First-principles data

compound, case, theory, remark, result
"SiO2(101) (α-cristobalite, 4.9 single silanols/nm²)", "band of the Si-O stretch of O bonded to Si and Zr (one mode per cell) at the reacting site before the step Zr-O-H* + Hf(NMe2)4 → Zr-O-Hf(NMe2)3* + HNMe2 (earlier: ZrCl4 binds at O-H and loses Cl as HCl, then H2O replaces the grafted group's Cl with OH, releasing HCl (three times)), slab model with a cell area of 1.6 nm²", rev-vdW-DF2, not checked against measurements, per-cell infrared absorption intensity for light polarized normal to the surface 330 km/mol
β-Si3N4(10-10) with 4.5 NH2 and 4.5 NH per nm², "band of the rock of NH2 bonded to Si (the lower in wavenumber of 2 such; 2 modes per cell) at the reacting site after the step N-H* + HfCl4 → N-HfCl3* + HCl, 1.3 nm² cell", rev-vdW-DF2, "not checked against measurements; the product may have lower forms; less sure, as it couples to atoms that were held", per-cell infrared absorption intensity for light polarized normal to the surface 52 km/mol
otherwise hydrogen-terminated Si(110) surface, "band of the umbrella of GeH3 bonded to Si (mixed with the umbrella of GeH3 bonded to Ge; one mode per cell) at the reacting site after the step Ge2H6(g) → GeH3* + GeH3* (at two bonded surface atoms (bare Si and bare Ge)), slab model with a cell area of 1.3 nm²", rev-vdW-DF2, not checked against measurements; the product may have lower forms, per-cell infrared absorption intensity for light polarized normal to the surface 110 km/mol
amorphous InGaZnO4 with 6.9 OH per nm², "band of the rock of CH3 bonded to C (mixed with the C-C stretch of CH3 bonded to C; the 3rd highest in wavenumber of 4 such; 2 modes per cell) at the reacting site before the step O-AlMe(OiPr)* + H2O → O-Al(OH)(OiPr)* + CH4 (earlier: AlMe2(OiPr) monomer binds at O-H and loses Me as CH4), 1.2 nm² cell", PBEsol, "not checked against measurements; one small patch, and a learned potential made the glass; rough, from few k-points", "infrared band strength per cell, summed over the two in-plane axes 2.3 km/mol"
Mo(110) with no preadsorbed species, "band of the up-and-down vibration of H bonded to three Mo (mixed with the in-plane vibration of H bonded to three Mo; one mode per cell) at the reacting site before the step Cl* + H* → HCl (earlier: HCl dissociates at a bond to H), slab model with a cell area of 1.1 nm²", rev-vdW-DF2, not checked against measurements, per-cell infrared absorption intensity for light polarized normal to the surface 0.3 km/mol
(0001)-oriented α-Al2O3 with a hydroxylated surface (15.3 bridging OH sites/nm²), "band of the umbrella of CH3 bonded to Al (the higher in wavenumber of 2 such; 4 modes per cell) at the reacting site after the step O-SiMe3* + Al2Me6 → O-Al2Me5* + SiMe4 (earlier: SiMe3(NMe2) binds at O-H and loses NMe2 as HNMe2), slab model with a cell area of 1.4 nm²", r2SCAN+rVV10, not checked against measurements; the product may have lower forms, per-cell infrared absorption intensity for light polarized normal to the surface 50 km/mol
Ru(0001) with no preadsorbed species, "band of the antisymmetric N-C stretch of CH3 bonded to N (mixed with the rock of CH3 bonded to N; the lower in wavenumber of 2 such; one mode per cell) at the reacting site after the step Hf(NMe2)4 → Hf(NMe2)3* + NMe2*, slab model with a cell area of 1.0 nm²", rev-vdW-DF2, not checked against measurements; the product may have lower forms, per-cell infrared absorption intensity for light polarized normal to the surface 0.1 km/mol
Ir(111) with no preadsorbed species, "band of the antisymmetric C-H stretch of CH3 bonded to C (mixed with the symmetric C-H stretch of CH2 bonded to C and Ir; 2 modes per cell) at the reacting site before the step Et* + H* → C2H6 (earlier: C2H6 dissociates at a bond to H), slab model with a cell area of 1.0 nm²", rev-vdW-DF2, not checked against measurements, per-cell infrared absorption intensity for light polarized normal to the surface 9.9 km/mol
"hydroxylated m-HfO2(-111) surface (OH coverage: 2.3 nm⁻² terminal, 2.3 nm⁻² bridging)", "band of the bend of OH bonded to Hf (one mode per cell) at the reacting site before the step O-H* + Si(nPr)Cl3 → O-Si(nPr)Cl2* + HCl, slab model with a cell area of 1.3 nm²", PBEsol, not checked against measurements, per-cell infrared absorption intensity for light polarized normal to the surface 16 km/mol